Simulation summary

Task: estimate the OFR2 result for triclinic AuInTe₄ (P1̄).
Answer: computed band gap 0.00 eV

Task: estimate the HSE result for Lu substituting for Y in YIr2GaSi (P4/nmm) (1 in 8).
Answer: density of states within about 0.4 eV of the Fermi level 0.327 states/eV per atom